* a Ga dangling bond (backed by two As and one O) near the interface of Al2O3 on cation-terminated In0.5Ga0.5As(001), 0.5 Å into the In0.5Ga0.5As from interface 2, the lower cation-terminated (001) face of In0.5Ga0.5As against Al2O3, total charge 0, reaction: Ga-H + H2O → Ga-OH + H2: DFT-HSE06 (remark: one path at one site in one model; an end point may not be fully relaxed; the path dips below its end; the products have a lower arrangement; not checked against measurements) E_final − [E(isolated neutral passivated site) + E(H₂O, gas)] 0.15 eV
* Si dangling bond with one Ge, one O and one Si neighbour near the interface of HfO₂/SiO₂ on (001)-oriented Si₀.₇₅Ge₀.₂₅ strained to Si, 0.6 Å into the Si0.75Ge0.25 from interface 1, the upper (001) face of Si0.75Ge0.25 against SiO2, total charge 0, reaction: Si-H + H2O → Si-OH + H2: r2SCAN+rVV10 (remark: one path at one site in one model; the products have a lower arrangement; not checked against measurements) E_final − [E(isolated neutral passivated site) + E(H₂O, gas)] -0.02 eV
* interface between SiO₂ and Si(001), Si dangling bond (backed by three Si, a model of the Pb1 centre) near the interface, 0.6 Å into the Si from interface 2, total charge 0, reaction: Si-H + H2O → Si-OH + H2: DFT-HSE06 (remark: one path at one site in one model; the products have a lower arrangement; not checked against measurements) E_final − [E(isolated neutral passivated site) + E(H₂O, gas)] 0.14 eV